Calculated properties

At the DFT (r2SCAN) level, Ni$_2$Pt$_6$Sn in C2/m shows a N_3d(E$_F$) of Ni in states/(eV·Ni atom) of 1.26, a N_5d(E$_F$) of Pt in states/(eV·Pt atom) of 0.66, a N_5s(E$_F$) of Sn in states/(eV·Sn atom) of 0.067 and a N_5p(E$_F$) of Sn in states/(eV·Sn atom) of 0.16.
According to DFT (r2SCAN), Mg$_2$Pd$_3$Cu$_3$ in Pmmm has a N_4d(E$_F$) of Pd in states/(eV·Pd atom) of 0.14 and a N_3d(E$_F$) of Cu in states/(eV·Cu atom) of 0.048.
At the DFT (r2SCAN) level, YPt$_6$Cu in P4/mmm shows a N_4d(E$_F$) of Y in states/(eV·Y atom) of 0.44, a N_5d(E$_F$) of Pt in states/(eV·Pt atom) of 1.00 and a N_3d(E$_F$) of Cu in states/(eV·Cu atom) of 0.37.
At the DFT (r2SCAN) level, NbWMo in P3m1 shows a N_4d(E$_F$) of Nb in states/(eV·Nb atom) of 0.40, a N_5d(E$_F$) of W in states/(eV·W atom) of 0.33 and a N_4d(E$_F$) of Mo in states/(eV·Mo atom) of 0.34.
According to DFT (r2SCAN), TmV$_6$Sn$_6$ in P6/mmm has a N_5d(E$_F$) of Tm in states/(eV·Tm atom) of 0.14, a N_3d(E$_F$) of V in states/(eV·V atom) of 0.50, a N_5s(E$_F$) of Sn in states/(eV·Sn atom) of 0.010 and a N_5p(E$_F$) of Sn in states/(eV·Sn atom) of 0.091.
According to DFT (r2SCAN), CaPdPtGe2 in P4/nmm has a N_3d(E$_F$) of Ca in states/(eV·Ca atom) of 0.35, a N_4d(E$_F$) of Pd in states/(eV·Pd atom) of 0.33, a N_5d(E$_F$) of Pt in states/(eV·Pt atom) of 0.25, a N_4s(E$_F$) of Ge in states/(eV·Ge atom) of 0.056 and a N_4p(E$_F$) of Ge in states/(eV·Ge atom) of 0.46.
According to DFT (r2SCAN), CaLa$_2$Pd in Cmcm has a N_3d(E$_F$) of Ca in states/(eV·Ca atom) of 0.41, a N_5d(E$_F$) of La in states/(eV·La atom) of 1.15, a N_4f(E$_F$) of La in states/(eV·La atom) of 0.096 and a N_4d(E$_F$) of Pd in states/(eV·Pd atom) of 0.10.
According to DFT (r2SCAN), Ce2Ru3Ge5 in Ibam has a N_5d(E$_F$) of Ce in states/(eV·Ce atom) of 0.23, a N_4f(E$_F$) of Ce in states/(eV·Ce atom) of 1.62, a N_4d(E$_F$) of Ru in states/(eV·Ru atom) of 0.43, a N_4s(E$_F$) of Ge in states/(eV·Ge atom) of 0.013 and a N_4p(E$_F$) of Ge in states/(eV·Ge atom) of 0.17.
According to DFT (r2SCAN), Ca$_2$Pd$_2$Au$_{15}$ in R$\bar{3}$m has a N_3d(E$_F$) of Ca in states/(eV·Ca atom) of 0.20, a N_4d(E$_F$) of Pd in states/(eV·Pd atom) of 0.28 and a N_5d(E$_F$) of Au in states/(eV·Au atom) of 0.086.
According to r²SCAN+rVV10, CuBrCl$_3$ in P$\bar{1}$ has a N_3d(E$_F$) of Cu in states/(eV·Cu atom) of 0.088, a N_4p(E$_F$) of Br in states/(eV·Br atom) of 0.12 and a N_3p(E$_F$) of Cl in states/(eV·Cl atom) of 0.080.
At the DFT (r2SCAN) level, Mg$_8$In$_3$Bi$_2$ in Cmmm shows a N_5s(E$_F$) of In in states/(eV·In atom) of 0.092, a N_5p(E$_F$) of In in states/(eV·In atom) of 0.61, a N_6s(E$_F$) of Bi in states/(eV·Bi atom) of 0.024 and a N_6p(E$_F$) of Bi in states/(eV·Bi atom) of 0.20.
According to DFT (r2SCAN), HfTa3Mn8 in P3m1 has a N_5d(E$_F$) of Hf in states/(eV·Hf atom) of 0.44, a N_5d(E$_F$) of Ta in states/(eV·Ta atom) of 0.71 and a N_3d(E$_F$) of Mn in states/(eV·Mn atom) of 0.56.